| Crystal | Space group | System | Functional | Result |
|---|---|---|---|---|
| cubic AgTe3 (211) surface | Im-3m, no. 229 | outermost layer a half layer of Te, subsurface AgTe | r²SCAN+rVV10 | out-of-plane displacement of outer tellurium atoms (positive away from the slab centre) -0.26 Å |
| monoclinic MgAu2F8 (001) surface | C2/m, no. 12 | outermost layer AuF4, subsurface Mg | r²SCAN+rVV10 | out-of-plane displacement of outer gold atoms (positive away from the slab centre) -0.01 Å |
| monoclinic Ba5Ag2 (001) surface | C2/c, no. 15 | outermost layer BaAg, subsurface Ba | r2SCAN | out-of-plane displacement of outer silver atoms (positive away from the slab centre) -0.32 Å; out-of-plane displacement of outer barium atoms (positive away from the slab centre) -0.09 Å |
| monoclinic Fe3Ge4 (010) surface | C2/m, no. 12 | outermost layer Fe3Ge4, subsurface Fe3Ge4 | r2SCAN | out-of-plane displacement of outer iron atoms (positive away from the slab centre) -0.04 Å; out-of-plane displacement of outer germanium atoms (positive away from the slab centre) 0.04 Å |
| 6H-ZnS (21-30) surface | - | outermost layer ZnS, subsurface ZnS | r2SCAN | out-of-plane displacement of outer sulfur atoms (positive away from the slab centre) 0.19 Å |
| monoclinic SbOCl (100) surface | P21/c, no. 14 | outermost layer Cl, subsurface Sb and Cl | r2SCAN | out-of-plane displacement of outer chlorine atoms (positive away from the slab centre) -0.24 Å |
| rhombohedral LaAlH6 (11-20) surface | R-3m, no. 166 | outermost layer 2 H, subsurface LaAlH2 | r2SCAN | out-of-plane displacement of outer hydrogen atoms (positive away from the slab centre) 0.01 Å |
| ε-In2S3 (0001) surface | - | outermost layer In, subsurface 3 S | r2SCAN | out-of-plane displacement of outer indium atoms (positive away from the slab centre) -1.58 Å |
| orthorhombic TaPd2 (011) surface | Immm, no. 71 | outermost layer Pd, subsurface Ta | r2SCAN | out-of-plane displacement of outer palladium atoms (positive away from the slab centre) -0.03 Å |
| tetragonal Ti4TaC5 (001) surface | I4/m, no. 87 | outermost layer Ti4TaC5, subsurface Ti4TaC5 | r2SCAN | out-of-plane displacement of outer carbon atoms (positive away from the slab centre) 0.02 Å; out-of-plane displacement of outer tantalum atoms (positive away from the slab centre) -0.11 Å; out-of-plane displacement of outer titanium atoms (positive away from the slab centre) -0.10 Å |
| TiRhPtIn | I-4m2 | (112) surface, ending in TiRhPtIn over TiRhPtIn | r2SCAN | out-of-plane displacement of outer indium atoms (positive away from the slab centre) 0.36 Å; out-of-plane displacement of outer platinum atoms (positive away from the slab centre) -0.07 Å; out-of-plane displacement of outer rhodium atoms (positive away from the slab centre) -0.15 Å; out-of-plane displacement of outer titanium atoms (positive away from the slab centre) -0.20 Å |
| tetragonal BaZnAsF (101) surface | P4/nmm, no. 129 | outermost layer As, subsurface ZnF | r2SCAN | out-of-plane displacement of outer arsenic atoms (positive away from the slab centre) -0.07 Å |